DFT results

[r2SCAN+U+rVV10] KAg2MnCl8 (space group No. 2): m*_h (∥ [1−1−1]) = 1.4 m0, hole eff. mass (23° from [111]) = 3.6 m0
[r2SCAN+rVV10] PbMgCdBr6 (space group No. 163): Br quadrupolar asymmetry parameter η_Q = 0.54, size of the Br NMR quadrupolar coupling C_Q = 142 MHz, max. NQR freq. (Br) = 74.2 MHz
[DFT (r2SCAN)] V4GaSnC2 (space group P-6m2): average V Bader charge = 1.23 e, average Ga Bader charge = -0.65 e, average Sn Bader charge = -0.61 e, average C Bader charge = -1.82 e
[DFT (r2SCAN)] La3Cu4P4F2 (space group I4/mmm) (remark: metallic, and in good metals electrons carry most of the heat): ratio of bulk modulus to shear modulus = 2.09, longitudinal elastic wave velocity (v_l) = 5.27 km s⁻¹, shear wave velocity = 2.85 km s⁻¹, mean acoustic wave velocity = 3.18 km s⁻¹, Debye characteristic temperature = 370 K, κ_L,min = 0.93 W/mK
[r2SCAN+rVV10] CaIn2UTe4 (space group No. 10): m(U) = 2.37 Bohr magnetons
[DFT (r2SCAN)] Sc7HfZr4 (space group P2/m): average atomic basin volume of scandium from Bader analysis = 17.0 Å3, average atomic basin volume of hafnium from Bader analysis = 30.9 Å3, average atomic basin volume of zirconium from Bader analysis = 32.9 Å3
[r2SCAN+U] YFe2O4 (space group No. 2): shortest Fe–O bond length = 1.95 Å, shortest Y–O bond length = 2.24 Å
[DFT (r2SCAN)] Ba2Pd6InSi (space group R-3m): real dielectric function ε_1(633 nm) = -0.86, ε″(633 nm) = 16
[DFT (r2SCAN)] Sr4Ga3Sn (space group No. 25): 5p-projected electron count per Sn site in the occupied bands = 3.6, tin 5p band centre (filled states only, Fermi level at zero) = -1.68 eV
[DFT (r2SCAN)] ScMg4Zr2 (space group No. 139): ρλ along the worst axis = 28.9 ×10⁻¹⁶ Ω m², transport spin polarization = -2 %
[DFT (r2SCAN)] Ca4Ni3Cu (space group No. 25): G = 22.6 GPa, tensile modulus = 58.0 GPa, Poisson's ratio ν = 0.28, calculated density = 3.74 g cm⁻³, inverse volume compressibility = 44.3 GPa, Ranganathan–Ostoja-Starzewski anisotropy index = 0.41
[r2SCAN+rVV10] Y6Bi5Se (space group No. 12): optical absorption per unit volume of a small spherical particle in water between 400 and 700 nm = 11 μm²/μm³, optical absorption per unit volume of a small spherical particle in water between 700 and 1350 nm = 3.8 μm²/μm³
[r2SCAN+U] Ba2U2O7 (space group Imma): stiffness coefficient c11 = 208 GPa, stiffness coefficient c12 = 94.5 GPa, stiffness coefficient c13 = 64.0 GPa, stiffness coefficient c22 = 164 GPa, stiffness coefficient c23 = 75.9 GPa, stiffness coefficient c33 = 173 GPa
[r2SCAN+rVV10] Gd4Te3Se4 (space group No. 12): electron effective mass along [10−1] = 0.36 m0, electron effective mass along [101] = 1.6 m0, electron effective mass along b = 2.3 m0
[DFT (r2SCAN)] Eu2As2O7 (space group No. 1): net spin moment = 1.18 μB/atom
[DFT (r2SCAN)] ScZrNiCu (space group No. 38) (remark: elastically unstable): stiffness coefficient c11 = 170 GPa, stiffness coefficient c12 = 102 GPa, stiffness coefficient c13 = 101 GPa, stiffness coefficient c22 = 148 GPa, stiffness coefficient c23 = 77.1 GPa, stiffness coefficient c33 = 179 GPa